DFT results

Within r2SCAN + T-matrix and Boltzmann transport, a Pb atom occupying a Ga lattice site (Pb_Ga) in indium gallium zinc oxide [R3m] (orientationally averaged, ordered configuration, 1×10²⁰ cm⁻³ defects in the +1 charge state, without scattering by free carriers) (remark: this method missed its lab check on dopants that give free carriers; the defect's scattering is probably a little low; the real, disordered material conducts heat much less well) is found to have a phonon heat conductivity at a temperature of 200 K of 28.3 W/m·K, a phonon heat conductivity at a temperature of 400 K of 13.5 W/m·K and a phonon heat conductivity at a temperature of 600 K of 8.95 W/m·K.
A Ca atom occupying an In lattice site (Ca_In) in bixbyite indium oxide [Ia-3] (In site with C2 symmetry, charge state +1, free-carrier scattering neglected, defect concentration 1 × 10²⁰ cm⁻³) was studied in r2SCAN + T-matrix and Boltzmann transport (remark: this method missed its lab check on dopants that give free carriers; the defect's scattering is probably a little low), where its phonon heat conductivity at a temperature of 200 K equals 16.9 W/m·K, its phonon heat conductivity at a temperature of 400 K equals 8.37 W/m·K and its phonon heat conductivity at a temperature of 600 K equals 5.80 W/m·K.
A S atom occupying an O lattice site (S_O) in rutile tin dioxide [P42/mnm] (charge state 0, defect concentration 1×10²⁰ cm⁻³, orientational average) was studied in HSE06 (partly with r2SCAN force constants) + T-matrix and Boltzmann transport (remark: the same calculation in r2SCAN missed its lab check), where its phonon heat conductivity at a temperature of 200 K equals 55.6 W/m·K, its phonon heat conductivity at a temperature of 400 K equals 27.6 W/m·K and its phonon heat conductivity at a temperature of 600 K equals 18.4 W/m·K.
A Ti atom occupying a C lattice site (Ti_C) in 3C-silicon carbide [F-43m] (spin-1/2 defects of charge +1 at 1×10²⁰ cm⁻³, off-site Ti in a vacancy-interstitial-type geometry, free-carrier scattering omitted) was studied in r2SCAN + T-matrix and Boltzmann transport (remark: this method missed its lab check on dopants that give free carriers; the defect's scattering is probably a little low; leaves out scattering by the defect's spin or reorientation; may not be converged in the phonon mesh), where its phonon heat conductivity at a temperature of 200 K equals 279 W/m·K, its phonon heat conductivity at a temperature of 400 K equals 150 W/m·K and its phonon heat conductivity at a temperature of 600 K equals 108 W/m·K.
Within PBEsol (partly with r2SCAN force constants) + T-matrix and Boltzmann transport, Y on In's site in wurtzite InN [P63mc] (neutral, 1e20 defects/cm³, averaged over directions) (remark: the same calculation in r2SCAN missed its lab check; the host's gap nearly or wholly closes in this functional) is found to have a phonon heat conductivity at a temperature of 200 K of 127 W/m·K, a phonon heat conductivity at a temperature of 400 K of 61.6 W/m·K and a phonon heat conductivity at a temperature of 600 K of 39.4 W/m·K.
A S atom occupying a Ge lattice site (S_Ge) in zinc-blende GeSi (ordered approximant, 1×10²⁶ neutral defects/m³) was studied in PBEsol (partly with r2SCAN force constants) + T-matrix and Boltzmann transport (remark: the same calculation in r2SCAN missed its lab check; rough, as its electronic state depends on the k-points; the real, disordered material conducts heat much less well; the force constants are rough), where its phonon heat conductivity at a temperature of 200 K equals 34.9 W/m·K, its phonon heat conductivity at a temperature of 400 K equals 22.5 W/m·K and its phonon heat conductivity at a temperature of 600 K equals 17.3 W/m·K.